Calculated properties

Al9NiRu2Ti4 [P4mm], neutral point defect Vac_Ti (site 4 of 4), supercell size: 32 atoms by r2SCAN meta-GGA -> DOS near E_F (about ±0.4 eV) 0.602 states/eV per atom
FeIr2Pt(100) [I-4m2], 7.6-Å-thick slab by BLYP -> magnetization M 0.88 μB per atom
C2GeInMo4(11-20) [P-6m2], 7.8-Å-thick slab by DFT (PBEsol) -> surface energy γ 2.32 J/m^2
Ir2Si [Fm-3m], Pb substituting for Si, 1 in 8 by LDA (VWN) -> DOS near E_F (about ±0.4 eV) 0.858 states/eV per atom
AsIn6P5 [Pmm2], neutral point defect Vac_P (site 1 of 3), supercell size: 24 atoms by LAK (remark: doubtful: the moment doesn't fit the electron count, so bands are partly filled on this k-mesh) -> cell spin magnetic moment 0.889 μ_B, maximum site-projected spin moment 0.139 μ_B
BiHgI3Zn2 [Pm] by DFT (PBEsol) -> harmonic mean of the directional hole effective masses 0.109 mₑ
Pb3S3Se2Sn2(110) [I4mm], 8.9-Å-thick slab by WC (remark: doubtful: it includes the strain energy of another functional's geometry) -> surface energy γ 0.34 J/m^2
PdIn2 [I4/mcm], (100) surface, 6.5 Å film by DFT (PBEsol) (remark: doubtful) -> DOS near E_F (about ±0.2 eV) 0.519 states/eV per atom
InMgSc2 [Pmmm] by DFT (PBEsol) (remark: without LO-TO splitting) -> maximum zone-center phonon frequency (no LO-TO splitting) 252 1/cm
AgAu6Sn [P-6m2], neutral point defect Vac_Au (site 2 of 2), supercell size: 24 atoms by r2SCAN meta-GGA -> average outward relaxation of the first-neighbor shell around the defect -0.055 Å, largest host-atom relaxation distance 0.199 Å
CuGe2Mg3Sc3(10-10) [P-62m], 12.1-Å-thick slab by vdW-DF-C09 -> DOS near E_F (about ±0.2 eV) 0.523 states/eV per atom
Mg2YPd5 [I4/mmm], neutral N interstitial, 32-atom cell by rev-vdW-DF2 -> DOS near E_F (about ±0.4 eV) 0.311 states/eV per atom
O4TaY(110) [I41md], 7.3-Å-thick slab by HSE06 hybrid DFT -> surface energy γ 0.91 J/m^2
Al2As2InN [Cm], point defect S_N, on 1 of 6 sublattice sites by DFT-LDA -> substitutional energy -0.26 eV
FO3ScSr2(100) [P4/nmm], 8.0-Å-thick slab by DFT (PBEsol) -> electron affinity 1.27 eV
MoReS3Se [Cm], sheet, 1-layer slab by HSE06+D3(BJ) (remark: doubtful: it includes the strain energy of another functional's geometry) -> formation energy -0.52 eV/atom
Bi2Cd3MgSb2Sr2 [Cm] by r2SCAN meta-GGA -> volume 31.5 Å^3/atom
Sc4RuAg3 [P4/mmm], (110) surface, 4.6 Å film by HSE06 hybrid DFT -> work function 3.48 eV
AsHgSbSn3(010) [P21/m], 8.2-Å-thick slab by MACE-MPA-0 (machine-learned potential) -> surface energy γ 0.27 J/m^2
Mg2Pd4Sc3, (0001) film, ca. 9 Å thick, in the ordered crystal's own setting by HSE06 hybrid DFT -> calculated band gap 0.00 eV
Ir3Al4 [R-3m] by r2SCAN+rVV10+SOC -> formation energy -0.87 eV/atom
Nb8Rh [I4/mmm] by DFT (PBEsol) -> K_0 198 GPa
BaLaTe2 [R3m], neutral Ba vacancy, 28-atom cell by r2SCAN+SOC -> DOS near E_F (about ±0.4 eV) 0.530 states/eV per atom
Al2LaLuO6 [Imm2], neutral point defect Vac_La, supercell size: 40 atoms by r2SCANh -> calculated largest gap near E_F 4.632 eV, calculated E_LUMO − E_HOMO 0.000 eV, cell spin magnetic moment 2.986 μ_B, maximum site-projected spin moment 0.680 μ_B
Zr6VTe2 [P-62m], Br substituting for Te, 16.7% Br by r2SCAN meta-GGA -> DOS near E_F (about ±0.4 eV) 0.852 states/eV per atom
Cu3La2Si(10-10) [P63/mmc], 4.8-Å-thick slab by vdW-DF-cx -> DOS near E_F (about ±0.2 eV) 1.020 states/eV per atom
Au4Pd2Ti [C2/m] by mBEEF -> DOS near E_F (about ±0.2 eV) 0.482 states/eV per atom
La3Mg3PdPt2(10-10) [P-62m], 13.2-Å-thick slab by HSEsol -> work function 2.73 eV
AgCu3(110) [P4/mmm], 3.8-Å-thick slab by EAM (force field) -> surface energy γ 1.21 J/m^2
CoNi2Sb [P4/mmm], neutral point defect Vac_Sb, vs. pure elements, 32 atoms/cell by DFT (PBEsol) -> defect formation enthalpy ΔH_f 3.26 eV
Ag2CdSiS4 [Pmn21], Nb substituting for Cd, 1 in 4 by DFT-LDA -> cell spin magnetic moment 0.993 μ_B, maximum site-projected spin moment 0.724 μ_B
GeSn4Te5(100) [I4], 14.7-Å-thick slab by r2SCAN meta-GGA -> electron affinity 3.74 eV